Calculated properties

[r2SCAN on HSE06 geometries] aluminum nitride, defect pair of scandium substituting for aluminum and an aluminum-site vacancy (Sc_Al–V_Al), charge 0, spin 3/2, about Cs symmetry, nucleus: N with 3 Al at 1.87 to 1.89 Å, with the most spin, mean of 2 alike (remark: in a test radical the isotropic part was over 25% off the all-electron value): ¹⁴N isotropic hyperfine coupling constant = 16.8 MHz, nitrogen-14 anisotropic hyperfine parameter (A∥ − a)/2 = 11.3 MHz
[DD-PBE0 on HSE06 geometries] wurtzite GaN (P63mc), Fe on Ga's site next to S on N's site, charge +1, spin 5/2, about C3v symmetry, nucleus: N with 4 Ga at 1.96 to 1.98 Å, 2.79 Å from the atom with the most spin: ¹⁴N isotropic hyperfine coupling constant = 1.49 MHz, nitrogen-14 anisotropic hyperfine parameter (A∥ − a)/2 = 0.42 MHz, C_Q(¹⁴N) = 0.16 MHz, N↑ − N↓ in the atom's Voronoi cell = 0.027 electrons
[HSE] hexagonal boron nitride, defect pair of antisite nitrogen on the boron sublattice and a boron-site vacancy (N_B–V_B), at the measured lattice, charge -2, spin 1/2, about C1 symmetry, nucleus: N with 3 N at 1.29 to 1.42 Å, part of the defect and with the most spin: ¹⁴N isotropic hyperfine coupling constant = 33.1 MHz, nitrogen-14 anisotropic hyperfine parameter (A∥ − a)/2 = 26.3 MHz, C_Q(¹⁴N) = -6.03 MHz, asymmetry parameter η = 0.39, N↑ − N↓ in the atom's Voronoi cell = 0.385 electrons, PAW-sphere s spin population of the atom = 0.017 electrons
[r2SCAN on HSE06 geometries] monoclinic hafnium oxide, defect pair of nitrogen substituting for oxygen and an interstitial copper atom (N_O–Cuᵢ), charge +1, spin 1/2, on the O site with 3 Hf at a mean 2.08 Å, about C1 symmetry, nucleus: N with 1 Cu at 1.90 Å and 3 Hf at 2.09 to 2.14 Å, part of the defect, 1.9 Å from the atom with the most spin (remark: in a test radical the isotropic part was over 25% off the all-electron value): ¹⁴N isotropic hyperfine coupling constant = 12.2 MHz, nitrogen-14 anisotropic hyperfine parameter (A∥ − a)/2 = 8.10 MHz